* CsRb4Br5 (I4/mmm, No. 139), (001) surface plane, d_slab = 17.3 Å: DFT (r2SCAN) electron affinity 1.2 eV
* YZrN2 (P4/mmm, No. 123), Ti on the Y site (TiY), 1/8 substitution: DFT (r2SCAN) lattice constant a 3.318 Å, lattice constant c 4.681 Å, mean distance from the doped site to its 6 nearest neighbours 2.248 Å, change in volume per atom -2.324 %
* La4GeP2Se (P-1, No. 2): PET-MAD-S 1.6 (machine-learned potential) volume 29 Å³/atom
* BaCoAuP (P4/nmm), (100) surface, 7.6 Å film: DFT (r2SCAN) (remark: doubtful: it includes the strain energy of another functional's geometry) surface energy 0.9 J/m2